{"formula": "Fe2Be6O9", "sg": "No. 8", "xc": "r²SCAN+U", "maximum magnetic moment on an individual atom [μ_B]": 3.68, "saturation magnetization [T]": 0.00, "lowest energy among non-FM spin configurations, referenced to FM [meV per magnetic atom]": -178}